DFT results

Crystal; Symmetry; expt.; Method; Result
silicon carbide; Pbca; SiC (hexagonal, P63mc): band gap = 2.86 eV (single crystal); HSE; calculated band gap 3.22 eV
HfTe; P4/nmm; -; r²SCAN+D4; "shear modulus 34 GPa; Young's modulus 82 GPa"
AuBe5-type UPt5; -; -; r²SCAN; "density 19.38 g/cm³; energy above competing phases -10 meV/atom; cohesive energy 6.27 eV/atom; states at Fermi level 0.46 per eV per atom"
LiNiPO4; Cmcm; -; r²SCAN+U+rVV10; "shear modulus 74 GPa; Young's modulus 188 GPa"